At the r2SCAN level, Mn4Fe3CuAs4 (P-42m, tetragonal) shows a bulk modulus of 94 GPa.